First-principles data

crystal  case  functional  remark  result
amorphous InGaZnO$_{4}$  In atom (bonded to 6 O at 2.06 to 2.41 Å), defect-free, quenched sample 3  r2SCAN with semicore states  such values missed their lab check, which had only other elements; a learned potential made the glass; the sign means little, as η is near 1  C_Q(¹¹⁵In) -302 MHz
one As atom filling a single Cu vacancy 3.5 Å beneath the Al-terminated (001) facet of CuAl$_{2}$ (θ)  -  BEEF-vdW on rescaled rev-vdW-DF2 geometries  the same calculation in rev-vdW-DF2 missed its lab check on pure metals  ΔE$_{sub}$ (As from AsH$_{3}$(g) − 3/2 H$_{2}$(g), Cu to Cu(s)) 0.71 eV